aluminum antimonate (AlSbO₄) (I4₁md), temperature: 300; HSE06; HSE06 BTE lattice thermal conductivity κ_L in the best-conducting direction at 300 K: 30.97 W/(m·K); average lattice thermal conductivity without isotope scattering at 300 K from the Boltzmann transport equation using HSE06: 28.43 W/(m·K); HSE06-BTE ratio of four-phonon to total scattering for heat-conducting modes at T = 300 K: 2.0 %; κ-weighted median phonon MFP (HSE06, BTE, 300 K): 80.4 nm; lattice thermal conductivity κ_a at 300 K (Boltzmann transport, HSE06 hybrid functional): 26.85 W/(m·K); κ_L along b at 300 K (BTE, HSE06): 26.85 W/(m·K)
KNaCaSiS4 (P21), temperature: 300; HSE06; HSE06 BTE lattice thermal conductivity κ_L in the best-conducting direction at 300 K: 0.81 W/(m·K); average lattice thermal conductivity without isotope scattering at 300 K from the Boltzmann transport equation using HSE06: 0.65 W/(m·K); HSE06-BTE ratio of four-phonon to total scattering for heat-conducting modes at T = 300 K: 17.9 %; κ-weighted median phonon MFP (HSE06, BTE, 300 K): 5.6 nm; lattice thermal conductivity κ_a at 300 K (Boltzmann transport, HSE06 hybrid functional): 0.81 W/(m·K); κ_L along b at 300 K (BTE, HSE06): 0.46 W/(m·K)